Computed values

When a (11-20)-oriented MgPt<sub>2</sub>Ga surface (P6<sub>3</sub>/mmc) (10.6 Å film) is calculated with HISS (remark: doubtful), the density of states within about 0.2 eV of the Fermi level is 0.313 states/eV per atom.

When CoPS (P2<sub>1</sub>/c) is calculated with SevenNet-l3i5 (machine-learned potential), the volume is 13.5 Å³ per atom.

When a (010)-oriented PbSnS<sub>2</sub> surface (C2/m) (16.4 Å film) is calculated with r²SCAN (remark: doubtful: the cells may differ in a second way, such as a distortion that only some of them made, so their differences needn't come from the stated change), the surface energy is 0.15 J/m².

When yttrium substituting for gadolinium in GdPdCd (P-62m) (11.1% Y) is calculated with GGA-PBEsol, the lattice constant a is 7.531 Å, the lattice constant c is 3.891 Å, the mean distance from the doped site to its 11 nearest neighbours is 3.149 Å and the change in volume per atom is -0.110 %.